{"formula": "CaMgY4O8", "sg": "#38", "xc": "r2SCAN", "formation energy per atom [eV/atom]": -3.5}
{"formula": "LaPdSi", "sg": "#109", "case": "under uniaxial strain of +0.75% in the [110] direction", "xc": "HSE06", "electronic DOS in a window of about ±0.2 eV centered on the Fermi energy [states/eV per atom]": 0.452, "strain energy [meV per atom]": 0.385, "uniaxial normal stress (compression negative) [GPa]": 0.682}
{"formula": "MgPb2SnSe4", "sg": "C2/m", "case": "at 3 GPa", "xc": "HSE06", "cell length a [angstrom]": 13.84, "lattice parameter b [angstrom]": 4.136, "c lattice constant [angstrom]": 7.206, "ρ [g cm⁻³]": 7.148, "average nearest-neighbor distance [angstrom]": 2.834, "shortest bond length from Pb to its first coordination sphere [angstrom]": 2.945}
{"formula": "BeZn3Te3S", "sg": "#8", "xc": "r2SCAN", "V/N [A^3/atom]": 25}
{"formula": "Au2BrI", "sg": "#113", "case": "at 1 GPa", "xc": "HSE06+D3(BJ)", "theoretical Eg^dir [eV]": 2.559}
{"formula": "H4SnNCl3", "sg": "#146", "case": "at 1.5 GPa", "xc": "rVV10", "frequency of the lowest Γ-point optical mode (negative values denote imaginary frequencies) [cm^-1]": 62.00}
{"formula": "BiVO4", "sg": "C2", "xc": "DD-r²SCANH", "threshold energy for strong absorption (10 per micrometer) [eV]": 5.767, "reflectance at 589 nm [%]": 12.14, "refractive index at a wavelength of 589 nm": 2.069, "k (589 nm)": 0.000, "refractive index at a wavelength of 193 nm": 2.777, "k (193 nm)": 1.039, "lab value": "BiVO4 (phase not stated): refractive index = 2.45 (single crystal, at 670 nm, mean refractive index)"}
{"formula": "Cu2Pt3", "sg": "#164", "xc": "optB88-vdW", "theoretical energy gap [eV]": 0.0}
{"formula": "BaMn2Sn2", "sg": "#139", "xc": "HSE06", "remark": "without LO-TO splitting", "highest-frequency Γ mode without LO–TO splitting [cm^-1]": 187}
{"formula": "Al5P4Sb", "sg": "#82", "xc": "BEEF-vdW", "remark": "doubtful: it includes the strain energy of another functional's geometry", "formation energy per atom [eV/atom]": -0.5}
{"formula": "ScAgAl", "sg": "#187", "xc": "MACE-MPA-0 (machine-learned potential)", "single-crystal elastic constant C44 [GPa]": 37.44, "Poisson's ratio from the Hill-averaged bulk and shear moduli": 0.253, "speed of sound (longitudinal, polycrystalline) [km/s]": 5.005, "polycrystalline transverse sound velocity [km/s]": 2.879, "elastic Debye temperature θD [K]": 355.2}
{"formula": "YTi2Al6", "sg": "P6/mmm", "case": "on the lattice of YSc2Al6", "xc": "LDA", "electronic DOS in a window of about ±0.2 eV centered on the Fermi energy [states/eV per atom]": 0.520}
{"formula": "dialuminum tritelluride (Al2Te3)", "sg": "#109", "xc": "PET-OMat-S (machine-learned potential)", "formation energy per atom [eV/atom]": -0.4, "lab value": "Al2Te3 (phase not stated): formation enthalpy = -78 kcal/mol (298 K, combustion microbomb calorimetry)"}
{"formula": "LaCoPoO6", "sg": "P312", "xc": "PBEsol", "remark": "without LO-TO splitting", "highest-frequency Γ mode without LO–TO splitting [cm^-1]": 640}
{"formula": "Ti2ZrS5Se", "sg": "P3m1", "xc": "r²SCAN+rVV10", "electronic DOS in a window of about ±0.2 eV centered on the Fermi energy [states/eV per atom]": 0.095}
{"formula": "Ga7NP6", "sg": "#160", "xc": "GFN1-xTB (tight binding)", "V/N [A^3/atom]": 21}
{"formula": "Pb3SnO6", "sg": "#148", "xc": "r2SCAN", "elastic Debye temperature θD [K]": 321.5}
{"formula": "CdSbAs", "sg": "#156", "xc": "PBEsol", "V/N [A^3/atom]": 24}
{"formula": "RbCdInBr6", "sg": "P312", "xc": "PBEsol", "remark": "doubtful", "hole conductivity effective mass (directional harmonic mean) [m₀]": 3.707}
{"formula": "Ba4SnP", "sg": "#123", "case": "using the Sr4SnP cell parameters", "xc": "r2SCAN", "average nearest-neighbor distance [angstrom]": 3.248, "⟨d⟩ from the Ba site to its 10 NNs [angstrom]": 3.613}
{"formula": "CaRhN", "sg": "#131", "xc": "PBEsol", "single-crystal elastic constant C33 [GPa]": 78.09, "single-crystal elastic constant C44 [GPa]": 42.53, "Poisson's ratio from the Hill-averaged bulk and shear moduli": 0.285, "speed of sound (longitudinal, polycrystalline) [km/s]": 5.711, "polycrystalline transverse sound velocity [km/s]": 3.131, "elastic Debye temperature θD [K]": 416.1}
{"formula": "nickel disulphide (NiS2)", "sg": "#58", "case": "using the NiSe2 cell parameters", "xc": "PET-OMat-S (machine-learned potential)", "frequency of the lowest Γ-point optical mode (negative values denote imaginary frequencies) [cm^-1]": 89.20}
{"formula": "LaRh2Zn3", "sg": "#191", "case": "under uniaxial strain of +1% in the [1-100] direction", "xc": "r2SCAN", "remark": "without LO-TO splitting", "highest-frequency Γ mode without LO–TO splitting [cm^-1]": 240}
{"formula": "LaRhSi3", "sg": "#107", "xc": "PBEsol+DMFT", "largest lasting magnetic moment of any d shell in the paramagnetic regime [μ_B]": 0.000, "maximum equal-time d-shell moment [μ_B]": 1.152, "mass enhancement m*/m": 1.016}